Simulation summary

1. free-standing HfO2 slab (parent phase: tetragonal P42/nmc, orientation: (101), cation layers: 2), indices for (a, b, c) = (3.6, 3.6, 5.2) Å, 4 H2O(ads) per 45 Å² on each side: one-shot HSE06 on r²SCAN+rVV10 orbitals and geometries (remark: not checked against measurements; it may have no barrier to the lower form; sensitive to the arrangement of H; only metastable) change in ionisation energy from the bare film (from the bulk band edge, mean of both faces) -1.85 eV
2. Zr_Co defect 0.7 Å beneath the Si-terminated (111) surface of CoSi2: rev-vdW-DF2 (remark: this method missed its lab check on pure metals; the thin clean slab is slightly more stable with its upper planes slid; reference state: a host atom moved far off its site) segregation energy (from the like site 3.8 Å deep, negative if this site is favored) -1.09 eV
3. the gas-phase reaction Hf(NMe2)3(OEt) → HfH(NMe2)3 + MeCHO: r²SCAN-D4//PBE0-D3(BJ) (remark: not checked against measurements; the saddle lies below the separated products; a lower saddle may have been missed) activation enthalpy at 298 K (one step) 207.8 kJ/mol
4. gas-phase protolysis NiCp2 + HI → NiCpI + CpH: ωB97X-D3(BJ) reaction entropy at 298 K and 1 bar 36.1 J/(mol K), zero-point contribution to the reaction enthalpy 12.5 kJ/mol
5. hydroxylated m-ZrO2(-111) with 4.5 bridging OH/nm², H2O adsorbed on a full inhibitor layer of butylphosphonic acid (bound by BuPO3H2 + OH* → PC4H10O3* + H2O; 4.5 per nm²), 1.33 nm² slab cell, gas phase at 10 Pa: transition-state theory on ωB97M-V//r²SCAN+rVV10 (remark: r2SCAN+rVV10 missed its lab check on layers' densities and losses; the reference surface relaxed to a lower form) log10 of the equilibrium fractional coverage by the intact molecule, ignoring reactions (250 °C) -7.4
6. monoclinic Ga2O3, point defect V_O, ground-state configuration in each charge state: DD-r²SCAN (remark: its two charges lie on unlike sites or axes; not checked against measurements) transition level above valence band (+2/0) 3.43 eV, pressure coefficient of the transition level's height above the valence band (+2/0) -24 meV/GPa, pressure coefficient of the transition level's depth below the conduction band (+2/0) 69 meV/GPa
7. α-Al2O3, point defect C_i, N↑ − N↓ equivalent to 1 μB at q = +3 and 0 μB at q = +2: HSE (remark: the same atoms are lower as another defect) transition level above valence band (+3/+2) 2.39 eV, transition level below conduction band (+3/+2) 5.72 eV
8. ZnGaInO4 (P2/m, monoclinic), Si_Ga–Zn_Ga center, Ga and Zn ordered in rows, charge +1, spin 1/2, about C1 symmetry, nucleus: Zn with 4 O at 1.94 to 1.99 Å, 2.5 Å from the atom with the most spin: DD-PBE0 on HSE06 geometries quadrupole coupling eQVzz/h of ⁶⁷Zn -7.07 MHz, net spin on the atom (in its Voronoi cell) 0.011 electrons
9. Σ51 (772)[1-10] symmetric tilt grain boundary in bcc Nb: RPBE (remark: not checked against measurements; may depend on the cell's size) work of separation 3.20 J/m²
10. Mo on an outer site of N in free-standing monolayer MoSi2N4: r²SCAN+rVV10 most stable charge with Fermi level in mid gap 0.00 e
11. gaseous [MgF2]2: PBE0-D3(BJ) shortest Mg-F distance (centre to ligand) 1.749 Å, longest Mg-F distance (centre to ligand) 1.897 Å, intrinsic atomic orbital charge on the central Mg 1.76 e, Bader charge on the central Mg 1.79 e, distance between the two central atoms 2.859 Å
12. Bi-doped SiGe (F-43m, 7.3×10²⁰ cm⁻³, 3.12% of Si sites substituted), chemically ordered alloy, periodic neutral impurities, r2SCAN lattice of the undoped host, spin-orbit coupling neglected: TASK on r²SCAN geometries (remark: not checked against measurements) Fermi level above the conduction band edge (undoped host with as many electrons in rigid bands) 0.237 eV, density of states at the Fermi level (undoped host with as many electrons in rigid bands) 4.6e+21 per eV per cm³